mBJ predicts that nickel(II) perrhenate [P3̄m1, #164] (under biaxial strain of +3% in the (0001) plane, other dimensions fixed) has a net magnetic moment μ of 0.2 μB per atom. MVS gives silicon(IV) selenide [I4̄2d, #122] (at 1.5 gigapascals) a computed lowest direct band-gap energy E_dir of 3.127 eV. HSE06 hybrid DFT predicts that Sn₄SiGe₃ [R3m, #160] has a V/N of 28 Å³/atom. DFT (PBEsol) predicts that Ba₂CuZnSn₂ [P6̄m2, #187] has a V/N of 30 Å³/atom. HSE06 hybrid DFT gives Mg₆ZrO₈ [Fm3̄m, #225] a computed E_g of 6.2 eV. DFT (PBEsol) gives La₂AgSi₃ [P6̄m2, #187] (remark: doubtful) a λ_ep of 0.753. DFT-LDA gives BaMgPd₂Zn₂ [P3̄m1, #164] a formation energy per atom of -0.5 eV per atom. r2SCAN meta-GGA gives Ti₂TaW₃ [P3m1, #156] a length of lattice vector a of 4.504 Å, a unit-cell parameter c of 5.580 Å, a crystallographic density D_x of 14.03 g/cm3 and an average nearest-neighbour interatomic distance of 2.738 Å. PET-MAD-S 1.6 (machine-learned potential) predicts that ScIn3BN5 [R3m] (remark: without LO-TO splitting) has a maximum zone-center phonon frequency (no LO-TO splitting) of 1181 cm^-1. r2SCAN+D3(BJ)-ATM gives LaHfSbO6 [P312] a lowest zone-center optical phonon frequency (negative if imaginary) of 96.90 cm^-1, an ε_∞ (isotropic average) of 3.817, a long-wavelength index of refraction (isotropic average) of 1.954 and a n_e − n_o of -0.122. LDA+SOC predicts that BaAg2Si2 [I4/mmm] has an average DOS within approximately ±0.2 eV of the Fermi level of 0.369 states/eV per atom. r2SCAN meta-GGA predicts that Sr₂Au₃Si [Pmm2, #25] has an average DOS within approximately ±0.4 eV of the Fermi level of 0.441 states/eV per atom and a highest zone-center phonon frequency of the computed cell of 325.4 cm^-1. DFT (PBEsol) predicts that ruthenium tetraphosphide [C222₁, #20] has a formation energy per atom of -0.5 eV per atom. r2SCAN+SOC predicts that FeIr₂Rh₂ [Cm, #8] (remark: not the ground state) has a net magnetic moment μ of 0.8 μB per atom. DD-r2SCANH predicts that CsHO [Cmc2₁, #36] (+1.5% (001) biaxial strain) has a computed lowest direct band-gap energy E_dir of 7.415 eV. PET-MAD-S 1.6 (machine-learned potential) predicts that K₄TlF₅ [I4, #79] has a V/N of 19 Å³/atom.